monoclinic hafnium(IV) oxide, pair made of a N interstitial defect and a Ti dopant on a Hf site (N_i–Ti_Hf), net spin 0 μB at charge +1 and 1 μB at charge 0, in a metastable form at charge 0
functional: r²SCAN
remark: one charge is never the lowest (negative U); the host also self-traps holes; such barriers missed their lab check, and real ones can be far lower
classical barrier for hole capture at charge state 0 (configuration-coordinate diagram): 1.62 eV
nonradiative hole capture barrier in the Marcus approximation, charge state 0 before capture: 1.52 eV